Computed values

According to PBE0-D3(BJ)//ωB97X-D3(BJ), the reaction of BBr3 with HCOOH to form BBr2OCHO and HBr in the gas phase (remark: the same calculation in ωB97M-V missed its lab check on activation energies; the saddle lies below the separated products) has an enthalpic barrier at 298 K from infinitely separated reactants along the singlet reaction path of -20.1 kJ/mol. According to CCSD(T)//ωB97X-D3(BJ), the gas-phase ion-pair formation e⁻ + TaCl3(OH) → TaCl3⁺ + OH⁻ + e⁻ (remark: not checked against measurements) has a thermochemical onset at 0 K of 10.64 eV. At the HSE06 hybrid DFT level, a pair made of a native O interstitial and a substitutional Al impurity at the Ga site in beta-gallium(III) oxide (C2/m) (charge +1, spin 1/2, on the Ga site with 6 O at a mean 2.00 Å, about C1 symmetry, nucleus: O with 3 Ga at 1.84 to 1.94 Å, 2.61 Å from the atom with the most spin) shows a smallest-magnitude principal value of the ¹⁷O hyperfine tensor of -2.05 MHz, a ¹⁷O A-tensor eigenvalue of intermediate magnitude of -2.30 MHz, a ¹⁷O HFC principal value Aii (greatest in magnitude) of -13.7 MHz and a core contribution to the ¹⁷O Fermi contact term of 2.87 MHz. According to PBEsol on rescaled r2SCAN geometries, a self-supporting film (orientation (10-10), thickness 0.76 nm) of tantalum nitride (P-6m2) ([0001] transport at 300 K, 6 atomic planes, top and bottom surfaces differ, upper one terminated by Ta) (remark: not checked against measurements) has a ballistic conductance per unit width of 4.22 G₀/nm, a ballistic conductance per unit cross-sectional area of 0.431 ×10¹⁵ S/m², a ratio of ballistic conductance per cross-sectional area to that of the bulk of 13.5 and a CRTA conductivity divided by the bulk value at identical τ of 14.3. At the optB88-vdW//rev-vdW-DF2 level, acac-covered NiSi(111) with Ni/Si termination (1.54 nm² cell, acac: acetylacetonate) (remark: not checked against measurements; a forced packing, past saturation) shows a mean formation energy per adsorbate at 3.2 per nm², referenced to CH4(g), H2O(g) and H2(g) of 3.61 eV. According to r2SCAN+rVV10, H2O2 on free-standing graphene (molecularly adsorbed at 0.77 per nm²) has a deformation energy of the surface of 0.00 eV, an adsorbate preparation energy of 0.00 eV, an E_int between the deformed adsorbate and surface of -0.21 eV, a ΔEc,nl on adsorption (nonlocal dispersion term) of -0.10 eV, an adsorption-induced change in zero-point energy of 0.02 eV and a highest normal-mode wavenumber of the adsorbate in the harmonic approximation of 3750 1/cm. According to PBE0-D3(BJ)//ωB97X-D3(BJ), the gas-phase dissociative electron attachment e⁻ + GaCl3(NMe3) → GaCl2(NMe3)⁻ + Cl (remark: not checked against measurements) has a thermochemical onset at 0 K of 2.32 eV. According to r2SCAN+rVV10, Nb_4 cluster on monolayer MoS2 (remark: this method missed its lab check; reactions weren't searched for, so a lower one may exist) has an energy of a surface-bond-breaking form relative to the ground-state intact form of -4.50 eV. At the transition-state theory on r2SCAN+rVV10 level, WF6 adsorbed on pristine TiN(100) (1.16 nm² surface unit cell, gas-phase pressure of 10 Pa) (remark: not checked against measurements) shows a log10(θ) at adsorption-desorption equilibrium for the intact molecule, 250 °C, reactions ignored of 0.0. At the r2SCAN-D4//PBE0-D3(BJ) level, the gas-phase reaction CH3Br → CH3 + Br shows a bond-breaking enthalpy at 298 K of 276.4 kJ/mol. At the r2SCAN meta-GGA level, 1/2[1-10](111) slip in cadmium telluride (F-43m) (on the shuffle plane, slip plane stretched equibiaxially by 2%) (remark: not checked against measurements) shows a γ_usf, relaxed parallel as well as perpendicular to the slip plane of 436 mJ/m² and a fractional slip displacement at the energy maximum, with lateral as well as normal relaxation of 0.5. According to PBEsol ΔSCF on r2SCAN+rVV10 geometries, an F atom (in F5W; bonded to W) of the adsorbed product of the step WF6 → WF5* + F* on bare Ru(0001) (coverage 0.99 per nm²) (remark: not checked against measurements; the product may have lower forms) has a ΔBE(F 1s) vs. F bonded to W in WF6(g) (adsorbate-free surface work function Φ added) of -3.76 eV. According to CCSD(T)//ωB97X-D3(BJ), gaseous TiCl3(OH) (name: trichloro(hydroxo)titanium) (remark: not checked against measurements; a large triples correction) has an AEA of 2.26 eV and a VDE of the anion of 2.83 eV. According to PBE0-D3(BJ)//ωB97X-D3(BJ), the gas-phase dissociative ionization e⁻ + HCOOMe → CH2OCHO + H⁺ + 2 e⁻ (parent molecule: methyl formate) has a thermochemical onset at 0 K of 17.68 eV. At the r2SCAN meta-GGA level, an O atom (bonded to 1 In, 1 Ga and 1 Zn; to 1 In, 1 Ga and 2 Zn without the defect; 2.36 Å from the defect) at an O vacancy holding two H (charge 0; as two H on metals; the missing O was bonded to 1 In, 1 Ga and 2 Zn; nearest metals Ga at 1.9 Å, Zn at 2.2 Å, In at 2.4 Å, Zn at 2.5 Å and Ga at 3.5 Å) in amorphous InGaZnO4 cooled from the melt at 3 K/ps (remark: such values missed their lab check; a learned potential made the glass) shows a ¹⁷O C_Q of -2.68 MHz and a quadrupole asymmetry parameter η of 0.64. At the rev-vdW-DF2//r2SCAN+rVV10 level, the removal of one surface atom as SiH(g) on 4H-SiC(0001), with one H on each top Si atom (0.98 nm^2 surface supercell) (remark: not checked against measurements; an upper bound; on the hexagonally stacked one of this polytype's two terraces) shows an energy of removal at the most favourable site found, using surface ligands where any are needed of 9.76 eV. According to CCSD(T)//ωB97X-D3(BJ), the gas-phase ion-pair dissociation e⁻ + AlCl(OSiH3) → Al(OSiH3)⁺ + Cl⁻ + e⁻ (remark: not checked against measurements) has a thermochemical onset at 0 K of 8.31 eV. At the ωB97M-V/SMD//B3LYP-D4 level, the aqueous cleavage of the Ge-Ge bond of Ge(GeH3)(OH)2-GeH3 (a cluster model of germanium) by HF with H3O⁺ (associative route in 1 M pre-associated etchant with 3 extra explicit solvent waters) (remark: this method missed its lab check; in ωB97M-V/SMD it lies below a neighboring minimum, so is no barrier from that side) shows a relative free energy of TS3 (2 H transfers, 25 °C, isolated reactants = 0) of 128.9 kJ/mol. According to HSE06 on r2SCAN geometries, ZnO (P63mc) with Ge on 2.78% of the Zn sites (1.2×10²¹ cm⁻³) (periodic array of neutral dopants, at the undoped r2SCAN lattice, no spin-orbit coupling) (remark: not checked against measurements) has a Fermi level relative to the conduction band minimum of the undoped host at the same electron concentration with a jellium background of 1.751 eV. According to RPBE on r2SCAN geometries, an extra Ru atom in amorphous Ru50Zr50 (relaxed from the largest voids, mean over sites) (remark: not checked against measurements; a learned potential made the glass) has a solution energy referenced to bulk Ru of -0.06 eV and a solution energy at the saddle point of the lowest-barrier hop, relative to bulk Ru of 1.01 eV. According to r2SCAN on r2SCAN+rVV10 geometries, reacted MeSO3H (split into CH3OS (on Mo), O (on Mo) and OH (on Mo)) on bare Mo(110) (coverage 0.89 per nm²) (remark: other products may be lower) has a work function after adsorption of 4.00 eV. According to HSE06 hybrid DFT, a substitutional O impurity at the F site in rutile magnesium fluoride (P4_2/mnm) (remark: the host's gap may be too narrow; not checked against measurements) has a charge-state transition level (0/-1) referenced to the VBM of 5.18 eV and a charge-state transition level (0/-1) under the CBM of 4.29 eV. According to r2SCAN-D4//ωB97X-D3(BJ), the gas-phase ion-pair formation e⁻ + Co(CO)2(NO)(N2) → Co(CO)2(NO)⁻ + N2⁺ + e⁻ (remark: not checked against measurements) has a thermochemical onset at 0 K of 14.34 eV. At the harmonic transition-state theory on rev-vdW-DF2 level, the reaction SiH2N(C(CH3)(NCH3))(CH3)* → SiHN(C(CH3)(NCH3))(CH3)* + H* on Ni-terminated δ-Ni2Si(100) (axes b < a < c) (remark: this method missed its lab check on barriers) shows a log10 kf(200 °C) in s⁻¹ of 10.3, a log10 kf(300 °C) in s⁻¹ of 10.8, a log10 kf(400 °C) in s⁻¹ of 11.2 and a log10 of the reverse reaction rate per site in s⁻¹ at unit coverages and 300 °C of 10.4. According to r2SCAN+rVV10//rev-vdW-DF2, the reaction Ir(MeCp)(chd)* → Ir(cyclo[CH2CHCHCHCHCH])(MeCp)* + H* on Ir(111) precovered with 7.4 O per nm² (1.61 nm² cell, chd: 1,3-cyclohexadiene) (remark: the same calculation in rev-vdW-DF2 missed its lab check on clean surfaces' barriers) has a ΔEa,app (covered − clean), with gas-phase reference states of -0.12 eV. According to HSE06 on r2SCAN geometries, an O atom (neighbours Zn at 2.03 Å (which has 4 O), In at 2.14 Å (5 O), In at 2.15 Å (6 O), In at 2.26 Å (4 O); 3.28 Å from the defect) at an O vacancy holding one H (charge 0; as H on metal; the missing O was bonded to 2 In, 1 Ga and 1 Zn; nearest metals In at 1.7 Å, Zn at 1.9 Å, Ga at 2.5 Å, In at 2.7 Å and Zn at 3.9 Å) in a-In–Ga–Zn–O with cation ratio In:Ga:Zn = 1:2:1 (remark: a learned potential made the glass; this form is never the stable one in HSE06) has a s contribution to the local spin moment in the PAW sphere of 0.007 electrons and a p-projected spin density integrated over the atomic PAW sphere of 0.050 electrons. According to LC-ωPBE-D3(BJ)/SMD//B3LYP-D4, the aqueous cleavage of the P-O bond of PO(OH)2-OPO(OH)2 (a cluster model of phosphosilicate glass) by water (helped by H3PO4) (3 further explicit waters, etchant at 1 mol/L, direct path with no adduct) (remark: this method missed its lab check) has a Gibbs free energy of activation ΔG‡ at 25 °C for the greatest climb from the reactants or any previously reached minimum of 127.3 kJ/mol and a log₁₀(k_TST/s⁻¹) per bond (25 °C, [etchant] = 1 M) of -9.5. According to LC-ωPBE-D3(BJ)/SMD//B3LYP-D4, the aqueous reaction Si(NHSiH3)2(OH)-NHSiH3 + HF + HCl (Si–N cleavage, silicon nitride cluster model) (associative route in 1 M pre-associated etchant with 3 extra explicit solvent waters) (remark: this method missed its lab check; ωB97M-V's Si-N barriers are far below those from measured etch rates) has a Gibbs free energy of activation ΔG‡ at 25 °C for the greatest climb from the reactants or any previously reached minimum of 32.4 kJ/mol and a log10 of the Eyring rate constant per bond (s⁻¹) at 25 °C and 1 M preassociated etchant of 7.1. According to r2SCAN+rVV10, a Pca2_1 HfO2 (001) slab in vacuum (6 cation layers) (bulk P ∥ c, 1×2 cell, 1 × [F⁻(ads) on the +P face, substitutional F_O on the −P face] per 52 Å² cell) (remark: not checked against measurements) has a mean cation–anion bond length in cation layer 1 (numbered from the positively polarized face) of 2.057 Å, a mean cation–anion bond length in cation layer 2 (numbered from the positively polarized face) of 2.126 Å, a mean cation–anion bond length in cation layer 3 (numbered from the positively polarized face) of 2.118 Å, a mean cation–anion bond length in cation layer 4 (numbered from the positively polarized face) of 2.124 Å, a mean cation–anion bond length in cation layer 5 (numbered from the positively polarized face) of 2.145 Å and a mean cation–anion bond length in cation layer 6 (numbered from the positively polarized face) of 2.056 Å. At the HSE06 on r2SCAN geometries (VASP) level, In-site Ge at the (111) ISF in indium arsenide (F-43m) (charge state +1, relative to its bulk site on the lower-energy side of the polar fault) (remark: not checked against measurements; uncertain by about 0.005 eV from the potential step across the fault) shows a relative energy of the site with local hexagonal stacking 0.4 Å from the fault midplane on the cation-face side of 0.027 eV, a site energy E_site in hexagonal (ABA) stacking at a distance of 3.1 Å from the central plane of the fault in the anion-face direction of 0.047 eV and an E_seg (cubic stacking, 4.0 Å from the fault midplane toward the cation face) of -0.001 eV. According to r2SCAN on r2SCAN+rVV10 geometries, an O atom (bonded to H and C, and to Co of the surface) of intact adsorbed iPrOH on bare Co(0001) surface (adsorbed at a surface density of 1.19 × 10¹⁴ per cm²) (remark: the hole is probably overscreened in this small cell) has a q_Bader(O) with the core hole (hole charge included) of -0.83 e and a gain in QTAIM electron population of the adsorbate due to the core hole (exaggerates the charge transfer) of 0.39. At the r2SCAN+rVV10 level, SiMe3(NMe2) adsorbed on fluorinated wurtzite ZnO(10-10), with 11.9 F per nm² (molecularly adsorbed at 0.75 per nm²) (remark: the surface is metastable, as it has a lower form; a bond of the surface opens) shows a shortest bond from adsorbate N to surface Zn of 2.02 Å, a largest change in Si-N bond length on adsorption of 0.093 Å, a largest change in C-N bond length on adsorption of 0.042 Å and a largest change in Si-C bond length on adsorption of -0.013 Å.